Calculated properties

We ran DFT-r2SCAN on a Σ13(134) CSL boundary in Cu whose atomic site of small local volume is vacant and found that its segregation energy per defect is -1.16 eV, its grain boundary formation energy is 0.966 J/m², its grain boundary expansion is 0.294 Å and its GB resistance-area product (RA) is 0.1323 fΩ m².

We ran DFT-r2SCAN on a Σ5(210) grain boundary in Mo with S in hole 1 and found that its segregation energy per defect is -2.91 eV, its grain boundary formation energy is 0.145 J/m², its grain boundary expansion is 0.667 Å and its GB resistance-area product (RA) is 1.166 fΩ m².